Calculated properties

Sc2Se3 (space group P-31c) | r2SCAN (remark: without LO-TO splitting) | top zone-centre optical mode: 313 1/cm
ordered ZnSe0.2S0.8 (space group P3m1), temperature: 300 K | r2SCAN | 50% quantile of the κ_L-weighted phonon frequency distribution: 48 1/cm | 90% quantile of the κ_L-weighted phonon frequency distribution: 95 1/cm